With r2SCAN meta-GGA, we obtain for diffusion of cadmium atoms along the Σ9 coincidence-site-lattice symmetric tilt boundary (221)[1-10] in fcc copper (remark: this method missed its lab check; may depend on the cell's width) a migration barrier of the Cd interstitial or interstitialcy (along [11-4]) of 0.78 eV.